Computed values

Formula  Theory  Result
(110) InP substrate covered with 3 atomic planes of MgSe followed by Ir  PBEsol  log10 of the mid-gap state density 12.35 per eV and cm²; ideal work of adhesion 1.09 J m-2
(110) GaP substrate covered with 3 atomic planes of MgS followed by La  PBEsol  log10 of the mid-gap state density 12.58 per eV and cm²; ideal work of adhesion 1.44 J m-2
Al overlayer separated from the (110) face of GaAs by 3 silicon planes  PBEsol  log10 of the mid-gap state density 13.92 per eV and cm²; ideal work of adhesion 2.09 J m-2
(110)-oriented GaP covered with 1-plane Si, then H, then Al  PBEsol  log10 of the mid-gap state density 13.73 per eV and cm²; ideal work of adhesion 0.167 J m-2
(110) InP substrate covered with 2 atomic planes of MgS followed by Au  PBEsol  log10 of the mid-gap state density 13.30 per eV and cm²; ideal work of adhesion 1.21 J m-2; index of interface behaviour S 0.48
Rh on 3-plane AlP on Si(110)  PBEsol  log10 of the mid-gap state density 13.18 per eV and cm²; ideal work of adhesion 2.21 J m-2
junction between gold and the (110) face of GaP  PBEsol  log10 of the mid-gap state density 14.32 per eV and cm²; ideal work of adhesion 1.89 J m-2; index of interface behaviour S 0.083
junction between platinum and the (110) face of GaAs  PBEsol  log10 of the mid-gap state density 14.62 per eV and cm²; ideal work of adhesion 4.80 J m-2
Ti overlayer separated from the (110) face of GaP by 1 silicon planes  PBEsol  log10 of the mid-gap state density 14.08 per eV and cm²; ideal work of adhesion 3.18 J m-2
(110)-oriented GaP covered with 3-plane Si, then P, then Pd  PBEsol  log10 of the mid-gap state density 13.51 per eV and cm²
Ca overlayer separated from the (110) face of GaP by 3 silicon planes  PBEsol  log10 of the mid-gap state density 13.16 per eV and cm²; ideal work of adhesion 2.98 J m-2
(110) GaP substrate covered with 3 atomic planes of ZnS followed by Ti  PBEsol  log10 of the mid-gap state density 13.08 per eV and cm²; ideal work of adhesion 1.18 J m-2
(110) InP substrate covered with 1 atomic planes of MgS followed by Ti  PBEsol  log10 of the mid-gap state density 14.25 per eV and cm²; ideal work of adhesion 1.68 J m-2; index of interface behaviour S 0.49
Pt on H-passivated 2-atomic-layer AlP on GaP(110)  PBEsol  log10 of the mid-gap state density 13.48 per eV and cm²; ideal work of adhesion 2.34 J m-2
Ca on H-terminated 3-atomic-layer MgS on Si(110)  PBEsol  log10 of the mid-gap state density 12.85 per eV and cm²; ideal work of adhesion 1.35 J m-2
(110)-oriented GaP covered with 1-plane Si, then H, then Au  PBEsol  log10 of the mid-gap state density 13.70 per eV and cm²